* CsAuF6 [R-3]: SevenNet-l3i5 (machine-learned potential) average volume per atom 19.3 A^3/atom
* Cs2PtS2 [Immm]: PBEsol (remark: doubtful) CBM effective mass 0.94 m0
* SbAs3O2S4 [Cm]: MACE-MPA-0+D3(BJ) (machine-learned potential) highest phonon frequency at q = 0 for the cell used in the calculation 609.2 cm⁻¹
* Zr4SiSn [I422]: r²SCAN phonon resistivity ρph perpendicular to c at T = 300 K 38.05 μΩ cm, phonon-limited electrical resistivity ρc at 300 K 17.73 μΩ cm, electron-phonon interaction constant lambda 0.234, electronic mean free path at T = 300 K 8.624 nm
* Nb7Cu [P4/mmm]: optB88-vdW calculated energy gap 0.00 eV
* Sc3NiGa3Ge2 [P-62m]: PBEsol average volume per atom 16.4 A^3/atom
* CsKMgSe2 [I-4m2]: vdW-DF3-opt2 directional harmonic mean hole mass ⟨1/mh*⟩⁻¹ 1.625 m0
* Ba4Hf3O10 [I4/mmm], at a pressure of 2 GPa: r²SCAN (remark: without LO-TO splitting) ω_max(Γ) 723 cm⁻¹